First-principles data

BaBe4O5 (Pmn21)
functional: r2SCAN
magnetic moment per atom: 0.00 μB per atom

ordered In0.2Ga0.8As0.8P0.2 (I-4)
functional: r2SCAN
magnetic moment per atom: 0.00 μB per atom